{"compound": "TiNiCo2Al10", "space_group": "I4/mmm", "method": "DFT (r2SCAN)", "remark": "doubtful: the cell and its end members may not have kept one structure", "energy relative to the composition-weighted average of TiCoAl5 and NiCoAl5 in their P4/mmm forms [meV per atom]": 30.20}